First-principles data

amorphous Si₃N₄ surface with 4.3 NH₂ nm⁻² and 4.3 NH nm⁻², reaction N-H* + MoO2(acac)2 → N-MoO2(acac)* + Hacac (MoO2(acac)2 = bis(acetylacetonato)dioxomolybdenum) at a full inhibitor layer of acetylacetone (enol) (bound by Hacac + NH2* → C5H7O2* + NH3; 3.4 per nm²), 1.16 nm² slab cell, gas phase at 10 Pa | transition-state theory on optB88-vdW//r²SCAN+rVV10 (remark: not checked against measurements; crowded by its periodic images; from a constrained structure, not a true saddle; its edge-sharing tetrahedra may be unusually reactive; one patch of a glass that a learned potential made; the final products' energy is unknown; the slab has a lower form; with estimated vibrations) | log10 of the net turnover frequency in s⁻¹ at 150 °C, neglecting competing reactions -44.0 | log10 of the net turnover frequency in s⁻¹ at 250 °C, neglecting competing reactions -35.9 | log10 of the net turnover frequency in s⁻¹ at 350 °C, neglecting competing reactions -30.6
bare Mo(110) slab, Hf atom (bonded to 2 H and 8 C, and to 3 Mo of the surface) of intact adsorbed HfCp2Me2, θ = 0.89 nm⁻² | r²SCAN ΔSCF on r²SCAN+rVV10 geometries (remark: not checked against measurements; partly dissociated, with a bond stretched by over 18%; at best metastable, as a reacted form is lower; less sure for a transition metal in a compound) | core-level Hf 4f7/2 binding-energy shift (relative to Hf bonded to 12 C in gaseous HfCp2Me2, after adding the adsorbate-free surface's work function) -1.09 eV | initial-state part of the Hf 4f7/2 shift (relative to Hf bonded to 12 C in gaseous HfCp2Me2, after adding the adsorbate-free surface's work function) 1.70 eV | final-state (screening) part of the Hf 4f7/2 shift (relative to Hf bonded to 12 C in gaseous HfCp2Me2, after adding the adsorbate-free surface's work function) -2.79 eV
orthorhombic Ni₂Si in Pnma, Al-for-Si substitution | DFT (r2SCAN) (remark: not checked against measurements) | formation energy relative to the most stable Al site in the extreme Ni-rich limit, where a native defect has zero formation energy 0.00 eV | formation energy relative to the most stable Al site in the extreme Si-rich limit, where a native defect has zero formation energy 0.89 eV | formation energy above that of the most favorable Al site, for chemical potentials at the middle of their allowed range 0.00 eV
initially clean (101̄0) facet of wurtzite-phase ZnO with HCl adsorbed to an areal density of 6.0 × 10¹⁴ cm⁻², 1.34 nm² slab cell | rev-vdW-DF2//r²SCAN+rVV10 | ΔE_vac vs. the unmodified surface (referenced to the potential deep in the slab) 1.28 eV
GeH₄ on a free-standing WSe₂ monolayer, associative (non-dissociative) adsorption at 0.66 nm⁻² | r²SCAN+rVV10 | E_def,surf 0.00 eV | ΔE_def of the adsorbate 0.00 eV | E_int between the deformed adsorbate and surface -0.19 eV | non-local van der Waals contribution to the adsorption energy -0.14 eV | zero-point energy change upon adsorption (ΔZPE) 0.02 eV | harmonic wavenumber of the highest-frequency adsorbate mode 2164 1/cm
interstitial O₂ in amorphous Ga-Zn-O (Ga:Zn = 1:1), site next to a void, relaxing at q = 0 to triplet O₂ with no O–metal bonds, Fermi level at the CBM, referenced to gas-phase O₂ | DFT (r2SCAN) (remark: a learned potential made the glass; not checked against measurements, and a related check on crystals missed; without dispersion; one site in one model) | ΔEf (charge 0) 0.41 eV | ΔEf (charge -1) -0.45 eV | ΔEf (charge -2) -0.99 eV
gaseous ZnCl(hfac), hfac: hexafluoroacetylacetonato | PBE0-D3(BJ) | dipole moment μ 2.72 D | energy of the highest occupied molecular orbital -8.63 eV | calculated ΔE_HOMO-LUMO 5.18 eV | zero-point correction 180.5 kJ mol⁻¹ | absolute entropy at 298 K (standard state) 514 J/(mol K) | harmonic frequency of the mode with the highest IR intensity 1209 1/cm
protonolysis reaction TaF₅ + (CH₃)₃CNH₂ → Ta((CH₃)₃CNH)F₄ + HF in the gas phase | ωB97M-V//ωB97X-D3(BJ) | quantum tunnelling correction factor at 100 °C from the Eckart model for the highest transition state 1 | quantum tunnelling correction factor at 200 °C from the Eckart model for the highest transition state 1 | quantum tunnelling correction factor at 300 °C from the Eckart model for the highest transition state 1 | quantum tunnelling correction factor at 400 °C from the Eckart model for the highest transition state 1
hexagonal Ti₅Si₃ in P6₃/mcm, (101̄1)-oriented single crystal, current in the (101̄1) plane at 90° to [1̄21̄0], completely diffuse boundary scattering at the surfaces | r²SCAN + a Boltzmann size-effect model (remark: not checked against measurements; its bulk resistivity comes from a calculation that missed its lab check) | square-wire resistivity at 295 K and 5 nm linewidth 95.2 μΩ-cm | square-wire resistivity at 295 K and 10 nm linewidth 71.0 μΩ-cm | square-wire resistivity at 295 K and 20 nm linewidth 59.3 μΩ-cm
a 4-layer stack of BN in Ab Bc Ab Bc stacking, sites lettered from the bottom, anions in capitals, doped by two symmetric gates, carriers at 300 K, atoms held fixed | rev-vdW-DF2 with spin-orbit coupling (remark: not checked against measurements) | layer-resolved hole fraction (layer 3 from the bottom, nh = 1×10¹³ cm⁻²) 0.30 | layer-resolved hole fraction (layer 4 from the bottom, nh = 1×10¹³ cm⁻²) 0.15 | layer-resolved hole fraction (layer 1 from the bottom, nh = 0.3×10¹³ cm⁻²) 0.55 | layer-resolved hole fraction (layer 2 from the bottom, nh = 0.3×10¹³ cm⁻²) 0.07 | layer-resolved hole fraction (layer 3 from the bottom, nh = 0.3×10¹³ cm⁻²) 0.31 | layer-resolved hole fraction (layer 4 from the bottom, nh = 0.3×10¹³ cm⁻²) 0.07
free-standing (010) slab of antipolar orthorhombic (Pbca) HfO₂ with 5 cation layers, 10.0 x 5.2 x 5.0 Å reference cell for hkl, uncovered surfaces | one-shot HSE06 on r²SCAN+rVV10 orbitals and geometries (remark: not checked against measurements; the k-mesh can miss a band edge) | E_vac − E_VBM averaged over both surfaces 9.09 eV | χ (mean of both faces) 3.80 eV | calculated band gap Eg (counting any surface states) 5.29 eV
isolated F⁰–Ge⁰ atom pair, collision: head-on, energy: CM frame, electronic state: lowest found | scalar-relativistic Hartree-Fock (remark: not checked against measurements) | minimum approach distance at an energy of 1000 eV 0.414 Å | minimum approach distance at an energy of 3000 eV 0.2696 Å
interstitial F in amorphous In-Ga-Zn oxide (In:Ga:Zn = 5:1:6), at a site where it rests at charge -1 as a fluoride ion, with F bonded to Zn at 2.20 Å, In at 2.21 Å, In at 2.26 Å, Fermi level at the conduction band minimum, against ½F2 | HISS (remark: a learned potential made the glass; not checked against measurements; one site in one model; includes a lasting rearrangement of the glass) | ΔEf (charge -1) -3.61 eV
atomic N adsorbed on Si(111), with one H on each top Si atom, coverage 0.87 per nm² | ωB97M-V//r²SCAN+rVV10 (remark: not checked against measurements; at best metastable, as a reacted form is lower in r2SCAN+rVV10; a bond of the surface opens) | E_ads (negative for stable adsorption) -3.99 eV | adsorption energy with respect to 1/2 N₂(g) 1.01 eV
zinc-blende InP in F-43m, interstitial B, charge +1 | DFT-PBEsol | nearest-neighbor B–P distance 1.75 Å | k_stretch(B–P) for the nearest P 26.1 eV/Å² | nearest-neighbor B–In distance 2.27 Å | k_stretch(B–In) for the nearest In 8.3 eV/Å² | B–In distance (2nd to 4th nearest In atoms) 2.92 Å | B–In stretching force constant for the 2nd to 4th nearest In atoms 0.3 eV/Å²
one Pd atom on free-standing pristine monolayer 1H-MoS2 | rev-vdW-DF2 on r²SCAN+rVV10 geometries (remark: the same calculation in r2SCAN+rVV10 missed its lab check; the top is a crossing of two electronic states) | transition-state energy relative to the isolated atom, for passage through the sheet 3.20 eV
wurtzite GaN containing 33.3 at.% gadolinium relative to total cations, zero stress, one Ga₃₂Gd₁₆N₄₈ special quasirandom structure (SQS) | r²SCAN+rVV10 (remark: not checked against measurements) | kt^2 7.8 %
(111)-oriented SrTiO₃/LaScO₃ perovskite superlattice, 1 and 1 cation planes in turn, stress-free, space group Pc, pseudocubic axes a ≤ b ≤ c | DFT-PBEsol (remark: not checked against measurements) | a-axis lattice constant 3.951 Å | lattice parameter b 3.963 Å | cell length c 3.963 Å | Vf.u. 62.04 Å^3 | average inter-octahedral bond angle at the shared anions 156.6 ° | maximum deviation of the cell angles from 90° 0.4 °
isolated Co adatom on a pseudomorphic Ag monolayer on Pt(111) | DFT-PBEsol (remark: the same calculation in r2SCAN+rVV10 missed its lab check on metal adatoms; the added element's arrangement is assumed) | E_ads (vs. isolated atom, negative = bound) -2.975 eV
4H-SiC, N-P pair (Nᵢ–P_Si), 4H polytype, silicon k site, +1 charge state, spin-1/2, approximate point group C1 | DD-PBE0 on HSE06 geometries | sum of C atomic spin populations 0.80 electrons | sum of N atomic spin populations 0.08 electrons | sum of P atomic spin populations 0.01 electrons | sum of Si atomic spin populations 0.11 electrons
decomposition of surface-bound CHCCHC to 2 surface-bound CHC fragments on the Ru(101̄5) facet | harmonic transition-state theory on rev-vdW-DF2 (remark: this method missed its lab check on barriers) | log10 of the forward rate constant in s⁻¹ at 200 °C 4.2 | log10 of the forward rate constant in s⁻¹ at 300 °C 5.8 | log10 of the forward rate constant in s⁻¹ at 400 °C 7.0 | log10 of the reverse reaction rate per site in s⁻¹ at unit coverages and 300 °C -4.5
SiH₃/NiAl(110) adsorption system with a bare substrate, associative (non-dissociative) adsorption at 1.08 nm⁻² | vdW-DF2 (remark: the same calculation in r2SCAN+rVV10 missed its lab check) | E_ads (negative for stable adsorption) -1.69 eV
the reaction SiCl3* → SiCl2* + Cl* on Ir(111) | optB88-vdW//rev-vdW-DF2 (remark: not checked against measurements) | reaction energy with each species adsorbed separately -0.33 eV
orthorhombic NiSi in Pmmn, (011)-oriented top face, current direction [100], single-crystalline, specularity p = 0, a axis shorter than b | r²SCAN + a Boltzmann size-effect model (remark: not checked against measurements; its bulk resistivity comes from a calculation that missed its lab check) | square-wire resistivity at 295 K and 5 nm linewidth 35.8 μΩ-cm | square-wire resistivity at 295 K and 10 nm linewidth 24.0 μΩ-cm | square-wire resistivity at 295 K and 20 nm linewidth 17.6 μΩ-cm